Simulation summary

We ran GW (G₀W₀@r2SCAN) on Mg$_{3}$CdPbSeTe$_{4}$ (Cm, no. 8) and found that its calculated bandgap is 2.47 eV. When HfTaS2Se2 (C2/m, monoclinic) (-2.25% equibiaxial strain in (100)) is calculated with HSE06+D3(BJ), the calculated bandgap is 0.00 eV. When YGe2 (I41/amd) (on the lattice of YSi2) is calculated with r²SCAN, the calculated bandgap is 0.00 eV. Experiment gives unstrained YGe2 (Cc (tetragonal), I41/amd) a band gap of 0 eV (a metal, no gap). We ran TASK on Lu$_{2}$Zr$_{2}$O$_{7}$ pyrochlore and found that its calculated bandgap is 3.73 eV.